With r2SCAN+rVV10 shifted to the HSE06 gap, we obtain for MgAs2S4 (space group C2/m) an index of refraction at 5° to the a-axis for a wavelength of 589 nm of 2.62, an index of refraction at 589 nm almost perpendicular to the ab-plane of 2.89 and a RI at 589 nm (along b) of 3.60.